First-principles data

MnScSi (P4/nmm, #129) by r2SCAN meta-GGA (remark: metallic, and in good metals electrons carry most of the heat) -> bulk over shear modulus 1.42, longitudinal sound speed 6.57 km/s, transverse sound speed 3.96 km/s, mean sound speed 4.38 km/s, Debye temperature 510 K, minimum lattice thermal conductivity 1.2 W/(m K)
SrCaS6 (C2) by r2SCAN meta-GGA -> mean electron effective mass 1.00 m_e
Cu<sub>2</sub>RbCs<sub>3</sub>P<sub>2</sub> (Pm, #6) by r²SCAN+rVV10 -> mean Bader charge (Cs) 0.68 e, mean Bader charge (Rb) 0.73 e, mean Bader charge (Cu) -0.08 e, mean Bader charge (P) -1.30 e
DyNi4Au (F-43m) by r2SCAN meta-GGA -> states at the Fermi level per eV per atom of its element (Dy 5d) 0.44, states at the Fermi level per eV per atom of its element (Ni 3d) 0.97, states at the Fermi level per eV per atom of its element (Au 5d) 0.084
ordered In<sub>0.5</sub>Ga<sub>0.5</sub>F<sub>3</sub> (P-31c, #163) by r2SCAN meta-GGA -> hole mass (in the ab plane) 11 m_e, hole mass (along c) 13 m_e
Ga<sub>3</sub>Ir<sub>4</sub>HfY<sub>2</sub> (P-4m2, #115) by r2SCAN meta-GGA -> interband ε2 (0.5 eV) 59, interband ε2 (0.75 eV) 39, interband ε2 (1 eV) 25, interband ε2 (1.25 eV) 22, interband ε2 (1.5 eV) 23, interband ε2 (2 eV) 17
USc<sub>2</sub>Na<sub>2</sub>Te<sub>6</sub> (C2/m, #12) by r²SCAN+rVV10 -> volume 31.6 Å³/atom
Nb<sub>2</sub>Sr<sub>6</sub>O<sub>11</sub> (P1, #1) by r2SCAN meta-GGA -> gap slope with pressure 14.7 meV/GPa, calculated gap slope with log volume -1.45 eV, calculated least direct gap slope with log volume -1.53 eV, hydrostatic bulk modulus 98.3 GPa
SrCuNb2O6F (I-4m2) by r2SCAN meta-GGA -> volume 13.2 Å³/atom
ordered IrSn<sub>0.5</sub>Si<sub>0.5</sub> (Pmmn, #59) by r2SCAN meta-GGA -> electrons per atom (filled shells, Si 3p) 2.6, band centre from the Fermi level (filled shells, Si 3p) -5.00 eV
Li3TiF6 (C2/c) by r²SCAN+U -> electrons per atom (filled shells, Ti 3d) 1.9, band centre from the valence band top (filled shells, Ti 3d) -3.62 eV, electrons per atom (filled shells, F 2p) 5.7, band centre from the valence band top (filled shells, F 2p) -5.68 eV
Ru<sub>2</sub>CaAsP (I4mm, #107) by r2SCAN meta-GGA -> electrons per atom (filled shells, P 3p) 3.5, band centre from the Fermi level (filled shells, P 3p) -5.04 eV